DFT results

According to DFT-PBEsol, O diffusion along the coincidence interface of Rh(111) with O-terminated α-quartz SiO2(0001) (13:4 surface unit cells, twist angle 13.9°, in-plane strain in SiO2 of -1.5% and -1.5%) (remark: the same calculation in r2SCAN missed its lab check; an idealized interface) has an activation energy for migration of interstitial O along [-101] of 1.93 eV and an activation energy for migration of interstitial O along [1-21] of 1.93 eV.